With HISS, we obtain for a Si vacancy near the interface of SiO2 on the (1-100) face of 4H-SiC (1.1 Å from interface 2 inside the 4H-SiC, coordinated by 3 C and 1 O) (remark: one site in one model; a metastable level in HSE06; the defect moves or rebonds away from this site; includes a wider rearrangement of the stack; its rebonding leaves an atom further out short of a bond; a broken-symmetry spin state; the same calculation in HSE06 missed its lab check) an E(0/-1) − EV in terms of the 4H-SiC valence band edge of 2.64 eV.